DFT (r2SCAN) gives a neutral F interstitial in elpasolite K2NaCrF6 (30 atoms per supercell) a largest shift of a host atom of 1.068 Å. DFT (PBEsol) gives Pd substituting for Rh in ScRhTe (F-43m) (1/8 substitution) a substitution energy of 0.9 eV. v2-sregTM gives Zr substituting for Ti in TiMo3Si2C6 (P3m1) (1/4 substitution) a density of states within about 0.4 eV of the Fermi level of 0.408 states/eV per atom. DFT (r2SCAN) gives Ba3Sr5S8 (Amm2) a calculated band gap of 2.3 eV. hybrid DFT (HSE06) predicts that S substituting for O (site 1 of 2) in CaZn2TeO6 (R3) (1/24 substitution) has a lattice constant a of 5.408 Å, a lattice constant c of 14.61 Å, a mean distance from the doped site to its 2 nearest neighbours of 2.316 Å and a change in volume per atom of 3.298 %. HISS predicts that Ga3Al3P5As (P2) has a calculated widest gap near the Fermi level of 2.450 eV and a calculated gap between filled and empty levels of 2.450 eV. DFT (PBEsol) gives Mo2PtAl9 (R3) a density of states within about 0.4 eV of the Fermi level of 0.402 states/eV per atom. SOGGA gives a neutral Ti-on-Al antisite in TiMo5PtAl (Pmm2) (32-atom cell, from the pure elements) (remark: doubtful: it includes the strain energy of another functional's geometry) a formation energy of 0.3 eV. hybrid DFT (HSE06) gives Pb3PdO4 (I4/mmm) (remark: doubtful: it includes the strain energy of another functional's geometry) a formation energy of -0.7 eV per atom. DFT (LDA) gives Sn substituting for P in PH4I (P4/nmm) (1/8 substitution) (remark: doubtful: it includes the strain energy of another functional's geometry) a substitution energy of 3.1 eV. SevenNet-0 (machine-learned potential) gives Ti4Fe4Co3IrIn4 (P-43m) a volume of 14 Å³ per atom. DFT (LDA) gives silver zinc tin sulfide (Ag2ZnSnS4) (I-42m) a volume of 21 Å³ per atom.